First-principles data

| crystal | space group | system | theory | result |
|---|---|---|---|---|
| tetragonal MgZrCu | P4/nmm | - | HISS | theoretical band gap 0.00 eV |
| rhombohedral Ta2Co3Ir | R-3m | - | PBEsol+SOC | density of states within about 0.2 eV of the Fermi level 1.341 states/eV per atom; largest spin moment on one atom 0.687 μB; largest orbital moment on one atom, in size 0.049 μB |
| rhombohedral Mg3Hg4Se2Te5 | R3m | +0.8% uniaxial strain along [0001] | BEEF-vdW | energy relative to the unstrained cell 0.310 meV/atom; uniaxial stress, positive in tension 0.360 GPa |
| BaSnScNbO6 | R3m | - | r²SCAN | energy of formation -2.96 eV/atom |
| hexagonal Pd3InSn2 | P-6m2 | - | BLYP | density of states within about 0.4 eV of the Fermi level 0.510 states/eV per atom |
| orthorhombic Zr6AlCrO2 | Amm2 | at 4 GPa | r2SCAN+SOC | theoretical band gap 0.00 eV |
| tetragonal CrCo2Ir2ZnGa2 | P4mm | - | optB88-vdW | net moment 0.35 μB/atom |
| tetragonal MgY2Pd3 | P4/mmm | - | OFR2 | theoretical band gap 0.00 eV |
| monoclinic ordered Cu2Zn0.5Hg0.5SnSe3Te | Cm | -1.5% uniaxial strain along [010] | PET-OMAD-S (machine-learned potential) | energy relative to the unstrained cell 0.926 meV/atom; uniaxial stress, positive in tension -0.800 GPa |
| rhombohedral V2Mo3 | R-3m | - | HSE03 | theoretical band gap 0.00 eV |
| hexagonal LuAu2 | P6/mmm | +3.6% uniaxial strain along [0001] | OFR2 | density of states within about 0.2 eV of the Fermi level 0.567 states/eV per atom; mean Fermi velocity 6.063 10⁵ m/s; uniaxial stress, positive in tension 3.343 GPa |
| Ta2NbMo3 | I4/mmm | I4/mmm order with 67% unlike pairs | r²SCAN | volume 16.7 Å³/atom |